According to rev-vdW-DF2, the (100) surface plane of tetragonal HfO2 (3.6 Å film) has an electron affinity of 2.6 eV. In experiments on HfO2 (phase not stated), the electron affinity is 2.5 eV. At the GGA-PBE level, the (11-20) surface plane of InAl2N3 [P3m1] (4.9 Å film) shows an electron affinity of 4.2 eV.